Simulation summary

formula & system & functional & remark & result \\
\hline
gaseous Co(OMe) & name: methoxocobalt & ωB97X-D3(BJ) & a ground state's spin is unsure & stockholder (Hirshfeld) charge on Co 0.30 e; q$_{Hirshfeld}$(OMe) -0.30 e; net Hirshfeld spin population at the Co site 1.89; Hirshfeld spin population of the methoxide ligand 0.11 \\
gaseous CoCl2(SMe2) & name: dichloro(dimethyl sulfide)cobalt & ωB97X-D3(BJ) & - & stockholder (Hirshfeld) charge on Co 0.32 e; Hirshfeld charge per Cl atom -0.31 e; Hirshfeld charge on the dimethyl sulfide ligand 0.29 e; net Hirshfeld spin population at the Co site 2.66; Hirshfeld spin on each Cl 0.12; Hirshfeld spin population on the dimethyl sulfide ligand 0.10 \\